Calculated properties

Zr2AlC (space group P63/mmc), on the lattice of Ti2AlC by SCAN → density of states within about 0.2 eV of the Fermi level 0.611 states/eV per atom
LaAu4Sn (space group P6/mmm) by r2SCAN+SOC → density of states within about 0.2 eV of the Fermi level 0.470 states/eV per atom
BaSrSb2As2 (space group Pm) by LDA+U (remark: doubtful) → density of states within about 0.2 eV of the Fermi level 0.301 states/eV per atom
BaAg2Ge2 (space group I4/mmm) by WC → density of states within about 0.2 eV of the Fermi level 0.356 states/eV per atom
VSb4 (space group C2/c) by rMS-RPBEl (remark: doubtful: it relaxed to a cell whose proportions differ from the given one's by over 8%) → density of states within about 0.2 eV of the Fermi level 0.271 states/eV per atom, spin polarisation near the Fermi level 31.52 %, largest spin moment on one atom 2.336 μB
Ti4ZnPd (space group Cmmm) by LAK (remark: doubtful: the average over energy may be far from the value at the Fermi level itself, and can even change the other way) → density of states within about 0.2 eV of the Fermi level 0.481 states/eV per atom
L12 CrNi3, +2% uniaxial strain along [001], other dimensions held by r2SCAN → density of states within about 0.2 eV of the Fermi level 1.085 states/eV per atom, mean Fermi velocity 2.116 10⁵ m/s, spin polarisation near the Fermi level 82.54 %, largest spin moment on one atom 2.730 μB, energy relative to the unstrained cell 3.391 meV/atom, uniaxial stress, positive in tension 4.920 GPa
RhSn2 (space group I4/mcm), +2% biaxial strain in the (110) plane by HSE06 → density of states within about 0.2 eV of the Fermi level 0.312 states/eV per atom, energy relative to the unstrained cell 10.85 meV/atom, mean in-plane stress, positive in tension 4.226 GPa
FeCo2AlC (space group P4/mmm), +1% biaxial strain in the (100) plane by revTPSS → density of states within about 0.2 eV of the Fermi level 0.538 states/eV per atom, spin polarisation near the Fermi level 2.91 %, largest spin moment on one atom 0.616 μB
Ca2Ru (space group Fm-3m) by HSE06 → density of states within about 0.2 eV of the Fermi level 0.436 states/eV per atom, mean Fermi velocity 2.917 10⁵ m/s
rhombohedral vanadium sesquioxide, +2.4% uniaxial strain along [0001] by r2SCAN → density of states within about 0.2 eV of the Fermi level 0.487 states/eV per atom, largest spin moment on one atom 1.661 μB, energy relative to the unstrained cell 4.024 meV/atom, uniaxial stress, positive in tension 5.705 GPa; vs expt.: unstrained V2O3 (R-3c): ordered moment = 1.2 μB (for V)
SnSi3 (space group Cmcm), -2% biaxial strain in the (001) plane by PBEsol → density of states within about 0.2 eV of the Fermi level 0.148 states/eV per atom, energy relative to the unstrained cell 8.819 meV/atom, mean in-plane stress, positive in tension -2.856 GPa